Calculations on a Si substitutional on P in zinc blende indium monophosphide (charge 0, spin 1/2, about Cs symmetry, nucleus: In with 3 P at 2.55 to 2.59 Å and 1 Si at 2.56 Å, 2.56 Å from the atom with the most spin, mean of 2 alike) with r²SCAN on HSE06 geometries (remark: sensitive to the k-mesh; the isotropic part lacks core polarization; in a test radical the isotropic part was over 25% off the all-electron value) yield an isotropic part of the ¹¹⁵In hyperfine interaction of -39.0 MHz and an axial hyperfine parameter b for indium-115 (with A∥ = a + 2b) of 7.77 MHz. With r2SCAN, we obtain for an O atom (bonded to 1 In and 3 Zn at 1.87 to 2.23 Å) in a-InZnO (In:Zn = 1:3) (undefected host, quenched structure no. 7) (remark: such values missed their lab check; a learned potential made the glass; the sign means little, as η is near 1) a ¹⁷O QCC (C_Q) of -2.71 MHz and an asymmetry parameter η of the electric field gradient tensor of 0.95. Calculations on the band of the antisymmetric N-H stretch of hydrogen-bonded NH2 bonded to Si (6 modes per cell) at the reacting site before the step N-H* + HfCl4 → N-HfCl3* + HCl on β-Si3N4(10-10) covered with NH2 (4.5 nm⁻²) and NH (4.5 nm⁻²) (1.3 nm² supercell) with PBEsol (remark: not checked against measurements; rough, from few k-points) yield a sum of the two in-plane components of the infrared intensity per cell of 180 km/mol. With HISS, we obtain for a Fe interstitial defect in sapphire (aluminum(III) oxide) (μ_tot(q = +4) = 2 μB, μ_tot(q = +3) = 1 μB) (remark: an unsure charge correction; this method missed its lab check) a (4+/3+) charge transition level above the VBM of 0.40 eV and a (4+/3+) charge transition level below the CBM of 9.04 eV. With rev-vdW-DF2, we obtain for an ordered monolayer of the sulfonic acid C4H10O3S (R-SO3H → RSO3* + H*, R = butyl, H* on a surface anion) on uncoated MgO(100) substrate (surface density 3.25 molecules per nm², 2 in each cell) (remark: this kind of calculation missed its lab check; such changes were mostly too negative) a WF shift vs. uncoated substrate (flat-band vacuum-level step) of 1.28 eV. Calculations on gaseous Zr(OMe)4(NHMe2)⁺ (doublet, in loosely held pieces, cation of: (dimethylamine)tetramethoxozirconium) with ωB97X-D3(BJ) (remark: DFT may falsely share the charge between the ion's pieces) yield a net Hirshfeld charge on the Zr atom of 0.89 e and a Hirshfeld spin density on Zr of 0.00. Calculations on the aqueous conversion of [Ru(C2H3O2)2(OH)(H2O)3] (octahedral, doublet, ligand bound by 2 carboxyl O) to [Ru(C2H3O2)2(OH)(H2O)2] (octahedral, doublet, ligand bound by 3 carboxyl O) (balanced by liquid water; ligand, in any protonation state: acetate) with LC-ωPBE-D3(BJ)/SMD//B3LYP-D4 with no outer waters (remark: not checked against measurements) yield a standard Gibbs energy change (ΔG°, 25 °C) of 17.5 kJ mol⁻¹. Calculations on the band of the Si-H stretch of SiH bonded to Cl and two Si (one mode per cell) at the reacting site before the step Cl* + H* → HCl(g) (with one atom from each of two neighbouring top atoms that aren't dimerised (SiH-Cl and SiH-H); each site atom also has an outer H) on otherwise H-terminated Si(001)-2×1 (2.4 nm² supercell) with PBEsol (remark: not checked against measurements) yield an infrared intensity per cell for polarization perpendicular to the surface of 0.0 km/mol. Calculations on initially bare Rh(111), after adsorbing 12.1 O per nm² (0.75 nm² cell) with RPBE//r²SCAN+rVV10 (remark: a rebuilt layer, which a real surface needn't reach; r2SCAN+rVV10 missed its lab check on level shifts; r2SCAN+rVV10's magnetism here may be an artefact) yield a work function of 6.11 eV and a change in work function from the unmodified surface of 1.12 eV. With r2SCAN, we obtain for an O atom (bonded to 3 Ga at 1.87 to 2.07 Å) in a-GaZnO (Ga:Zn = 1:1) (undefected host, quenched structure no. 4) (remark: such values missed their lab check; a learned potential made the glass) a ¹⁷O QCC (C_Q) of 5.09 MHz and an asymmetry parameter η of the electric field gradient tensor of 0.50. Calculations on the third intermediate in the aqueous cleavage of the Ge-O bond of GeF3-OSi(OH)3 (a cluster model of a silicate of Ge) by acid hydrolysis with H3O⁺ (3 further explicit waters, etchant at 1 mol/L, associative path; at this point: adduct) with B3LYP-D4/C-PCM yield a r(Ge–O_leaving) of 1.965 Å. Calculations on the reactant complex of the gas-phase ligand exchange Sb(N(CH3)2)3 + Zn(C2H5)2 → Sb(N(CH3)2)2(C2H5) + Zn(N(CH3)2)(C2H5) (2S+1 = 1) with ωB97X-D3(BJ) yield a S_rel (298 K, 1 bar, separated reactants as zero) of -201.6 J/(mol K), an internuclear distance R(N–Zn) of the additional bond between the two reactant fragments of 2.39 Å, a Mayer bond order (MBO) of the additional N–Zn bond linking the reactants of 0.14 and a q_Hirshfeld (first reactant fragment) of 0.24 e. Calculations on an O atom (neighbours Zn at 1.95 Å (which has 4 O), Zn at 2.00 Å (5 O), In at 2.20 Å (6 O), In at 2.35 Å (6 O)) in a-InZnO (In:Zn = 1:1) (undefected host, quenched structure no. 6) with HSE06 ΔSCF on r²SCAN geometries (remark: not checked against measurements; a learned potential made the glass) yield an O 1s chemical shift in binding energy, referenced to the average of all O sites in the defect-free film of -0.27 eV. Calculations on the reaction Al(hfac)Cl2* → Al(hfac)Cl* + Cl* on Al/Cu-terminated θ-CuAl2(101) (hfac: hexafluoroacetylacetonate) with rev-vdW-DF2 (remark: this method missed its lab check; the surface itself rearranges; an earlier saddle may be higher) yield an intrinsic activation energy of the surface step, from the adsorbed reactant of 0.24 eV. With binary-encounter-Bethe (BEB) theory on G0W0 levels//ωB97X-D3(BJ), we obtain for gaseous CaI (name: calcium monoiodide) (remark: not checked against measurements) a total electron ionization cross section at 8 eV of 0.925 Å², a total electron ionization cross section at 10 eV of 2.18 Å², a total electron ionization cross section at 12 eV of 4.22 Å², a total electron ionization cross section at 15 eV of 6.58 Å², a total electron ionization cross section at 20 eV of 8.96 Å² and a total electron ionization cross section at 30 eV of 11.0 Å². Calculations on Al(CH3CH(CH2)CH3)3 adsorbed on Al-terminated RuAl(100) precovered with 6.2 CO per nm² (1.61 nm² surface supercell) with rev-vdW-DF2 (remark: this method missed its lab check on clean surfaces; the layer rearranges into a higher form than its reference, and a lower one may exist; an adsorbed state may be short-lived; it binds differently on the clean surface) yield a change in adsorbate binding energy from the clean surface (positive = weakened, negative = strengthened) of 0.09 eV.